First-principles data

Mg3Zr9O2 (P321) was studied in r²SCAN, where its total magnetic moment per atom equals 0.00 μ_B/atom.

Within r²SCAN, CaCu3Pt2Ru2O12 (Pmmn) is found to have a total magnetic moment per atom of 0.15 μ_B/atom.

Ba3BiI3 (I4132) was studied in r2SCAN+rVV10, where its total magnetic moment per atom equals 0.00 μ_B/atom.

Within r²SCAN, TlSbTeO6 (P-31c) is found to have a total magnetic moment per atom of 0.00 μ_B/atom.

LaYMgO4 (Pnma) was studied in r²SCAN, where its total magnetic moment per atom equals 0.00 μ_B/atom.

Within r2SCANh, Ag16B15NO32 (P1) is found to have a total magnetic moment per atom of 0.00 μ_B/atom.

Cd4Ti8N7 (R-3m) was studied in r²SCAN, where its total magnetic moment per atom equals 0.00 μ_B/atom.

HfTi2TaNbC5 (Imm2) was studied in r²SCAN, where its total magnetic moment per atom equals 0.00 μ_B/atom.